Computed values

crystal & space group & method & enthalpy of formation [eV/atom] \\
\hline
cubic CoW3 & Fm-3m & MACE-MPA-0 (machine-learned potential) & 0.23 \\